Computed values

the asymmetrical tilt boundary (-5 9 -4)/(-18 7 11) in face-centered cubic rhodium, tilt axis [111], misorientation 56.4° was studied in RPBE (remark: not checked against measurements; may depend on the cell's size), where its grain-boundary energy γ$_{GB}$ equals 1.16 J/m2. Within RPBE, the Σ9 (7 7 10)/(-1 -1 14)[1-10] asymmetric tilt grain boundary in bcc W (remark: the same calculation in r2SCAN missed its lab check) is found to have a grain-boundary energy, γ$_{GB}$ of 2.571 J/m2. Within RPBE, the (311) twin boundary in C11b MoSi2 (remark: not checked against measurements) is found to have a grain-boundary energy, γ$_{GB}$ of 2.033 J/m2. the Σ51 (551)[1-10] symmetric tilt grain boundary in bcc Mo was studied in PBEsol (remark: the same calculation in r2SCAN missed its lab check), where its grain-boundary energy, γ$_{GB}$ equals 1.749 J/m2. the Σ5 (210)[001] symmetric tilt grain boundary in fcc Ir was studied in r2SCAN (remark: this method missed its lab check), where its grain-boundary energy γ$_{GB}$ equals 1.634 J/m2 and its area-normalised excess volume equals 0.40 angstrom. Within PBEsol, the Σ31 (7-32)[11-2] symmetric tilt grain boundary in fcc Cu (remark: the same calculation in r2SCAN missed its lab check; a lower structure may exist; may depend on the cell's size) is found to have a grain-boundary energy, γ$_{GB}$ of 0.824 J/m2. the Σ7 (321)[-111] symmetric tilt grain boundary in fcc Al was studied in RPBE (remark: the same calculation in r2SCAN missed its lab check), where its grain-boundary energy, γ$_{GB}$ equals 0.476 J/m2. Sigma-3 (55-7)/(-1-13)[1-10] asymmetric tilt grain boundary in face-centered cubic Ag was studied in RPBE (remark: the same calculation in r2SCAN missed its lab check; may depend on the cell's size), where its grain-boundary energy, γ$_{GB}$ equals 0.298 J/m2. the Σ83 (119)[1-10] symmetric tilt grain boundary in diamond-cubic C was studied in HSE06 (remark: not checked against measurements; a lower structure may exist), where its grain-boundary energy, γ$_{GB}$ equals 3.505 J/m2. Within PBEsol, the Σ51 (551)[1-10] symmetric tilt grain boundary in rock-salt ZrN (remark: not checked against measurements) is found to have a grain-boundary energy, γ$_{GB}$ of 2.116 J/m2. the asymmetric 33.6° grain boundary (-2 -13 5)/(-3 -3 2) (Σ33) in CsCl-type IrAl was studied in PBEsol (remark: not checked against measurements; a lower structure may exist), where its grain-boundary energy γ$_{GB}$ equals 1.45 J/m2. Within r2SCAN, the Σ11 (7 7 10)/(1 1 14)[1-10] asymmetric tilt grain boundary in bcc Ta (remark: this method missed its lab check; a lower structure may exist; may depend on the cell's size) is found to have a grain-boundary energy γ$_{GB}$ of 1.374 J/m2 and an area-normalised excess volume of 0.20 angstrom.